DFT results

1. amorphous SiO2 with a methylated surface, used as a model of SiOCH, having 2.8 Si-CH3 and 1.4 OH per square nanometer, reaction O-H* + Hf(NO3)4 → O-Hf(NO3)3* + HNO3, 1.45 nm² cell: HSE06-D3(BJ)//r2SCAN+rVV10 (remark: r2SCAN+rVV10 missed its lab check on barriers; one patch of a glass that a learned potential made; the saddle covers only an earlier part of the step; the slab may have a lower form) activation barrier (from the adsorbed state) 0.38 eV, transition-state energy (relative to the separated reactants) -0.60 eV
2. Si(111), with one H on each top Si atom, etch step (*Si)SiBr3 + H2O(g) → *SiH + SiBr3(OH)(g) (H2O breaking the last Si-Si back bond), 1.15 nm² cell: rev-vdW-DF2//r2SCAN+rVV10 (remark: r2SCAN+rVV10 missed its lab check on barriers) activation barrier (from the adsorbed state) 1.79 eV, transition-state energy (relative to the separated reactants) 1.60 eV, reverse barrier (from the adsorbed products) 2.31 eV, overall barrier (largest rise from any state to a later one, desorption included) 1.79 eV
3. hydrogen-terminated 4H-SiC(0001) surface with one H bonded to each topmost Si, reaction Si-H* + Hf(NMe2)4 → Si-NMe2* + HfH(NMe2)3 (Hf(NMe2)4 = tetrakis(dimethylamido)hafnium), 0.98 nm² cell: ωB97M-V//r2SCAN+rVV10 (remark: r2SCAN+rVV10 missed its lab check on barriers; on the hexagonally stacked one of this polytype's two terraces) activation barrier (from the adsorbed state) 1.98 eV, transition-state energy (relative to the separated reactants) 1.24 eV
4. Si0.5Ge0.5(100)-(2×1) slab with one H adsorbed on each atom of the surface dimers, reaction Si-H* + HfCl4 → Si-Cl* + HfHCl3, 1.22 nm² cell: r2SCAN+rVV10 (remark: this method missed its lab check on barriers; one random arrangement of the alloy) activation barrier (from the adsorbed state) 1.16 eV, transition-state energy (relative to the separated reactants) 0.65 eV